When Pt3IrO8 [P63mc] is calculated with r2SCAN, the pressure coefficient of the band gap dE_g/dP is -3.0 meV/GPa, the calculated change in band gap per unit volumetric strain is 0.42 eV, the calculated dE_g^dir/d ln V is 0.53 eV, the normalized volume derivative of the magnetic moment, (V/M)(dM/dV) is -0.22 and the bulk modulus (K) is 142 GPa.

In experiments on Al(OH)3 (phase not stated), the bulk modulus is 49 GPa. When gibbsite aluminium hydroxide is calculated with r²SCAN+rVV10, the pressure coefficient of the band gap dE_g/dP is 87.3 meV/GPa, the calculated change in band gap per unit volumetric strain is -5.40 eV, the calculated dE_g^dir/d ln V is -5.04 eV and the bulk modulus (K) is 61.9 GPa.

We ran r2SCAN on K3MnH5 [I4/mcm] and found that its pressure coefficient of the band gap dE_g/dP is -23.9 meV/GPa, its calculated change in band gap per unit volumetric strain is 0.39 eV, its calculated dE_g^dir/d ln V is 1.01 eV, its normalized volume derivative of the magnetic moment, (V/M)(dM/dV) is 0.07 and its bulk modulus (K) is 16.4 GPa.

We ran r²SCAN+U on tetragonal SrFeAlO₄ [I-4] and found that its pressure coefficient of the band gap dE_g/dP is -139 meV/GPa, its calculated change in band gap per unit volumetric strain is 6.14 eV, its calculated dE_g^dir/d ln V is 6.35 eV, its normalized volume derivative of the magnetic moment, (V/M)(dM/dV) is 0.04 and its bulk modulus (K) is 44.1 GPa.